RPA+ on HSE06's orbitals gives Li migration by the interstitial mechanism in YOF (rhombohedral, charge +1) (remark: The lowest form's or the saddle's largest moves, in the smaller cell and then in HSE06, add up to over 0.8 Å, so HSE06's value is less sure; this method missed its lab check) an activation energy for migration in the (0 0 1) plane of 2.00 eV. r2SCAN with HSE06 band edges predicts that a lithium-on-aluminum antisite defect (Li_Al) in Li3AlN2 [Ia-3] has a (2-/-) CTL above the VBM of 1.88 eV and a (2-/-) CTL below the CBM of 2.27 eV. HSE06 hybrid DFT predicts that the (001) surface of CaYCuSe3 [Cmcm] (outermost layer a half-occupied layer of CaCuSe, subsurface Se, from the bulk band edges) has a valence band maximum below the vacuum level of 5.62 eV. r2SCAN+rVV10 predicts that the (40-1) surface of C4H5LiO2 [C2/c] (outermost layer H (out of H2C), subsurface HC (out of H2C) and LiH2C2O, from the bulk band edges) has a CBM depth below vacuum of 2.30 eV. r2SCAN meta-GGA gives HfTa3C4 [Pm-3m] a formation energy from the elements of -0.80 eV/atom. r2SCAN meta-GGA gives the (001) surface of Na6(PO4)2·H2O [C2/c] (ending in O over Na) a filled surface-state position with respect to the VB maximum of 0.33 eV, an onset of empty surface states below the bulk CB edge of 0.43 eV and an isotropic surface stress f (tensile positive) of 0.8 N/m. r2SCAN meta-GGA predicts that Sc3ZrN4 [Cmmm] has a formation energy from the elements of -2.16 eV/atom. r2SCAN meta-GGA gives the (0001) surface of Y4RhZn2Al [R-3m] (outermost layer a half-occupied layer of Zn, subsurface Y) a work function Φ of 3.29 eV. r2SCAN+rVV10 with HSE06 band edges predicts that a chromium-for-indium substitution (Cr_In) in In2AlAs3 [I-4m2] has a photoluminescence linewidth at 300 K for recombination of a valence-band hole with the defect in charge state -1 of 0.21 eV. r2SCAN meta-GGA predicts that the (001) surface of DyRhIn5 [P4/mmm] (outermost layer 2 In, subsurface Rh and, on the other side, outermost layer DyIn, subsurface 2 In) has a mean E_surf of 0.97 J m⁻² and an average tensile surface stress (τ_11 + τ_22)/2 of 1.5 N/m. r2SCAN meta-GGA predicts that the (310) surface of In2AlN3 [Cmc2_1] (outermost layer N, subsurface In) has a perpendicular relaxation of the outermost nitrogen atoms away from the slab's central plane of 0.02 Å. r2SCAN+rVV10 predicts that PdPtSe4 [C2/m] has an electron affinity of an isolated layer of 4.95 eV, an out-of-plane distance between a layer's outermost nuclei of 2.66 Å, a strain ε of the layer when freed from the bulk of -1.9 %, a bulk interlayer spacing of 5.02 Å and a shortest interatomic distance between layers of 3.23 Å.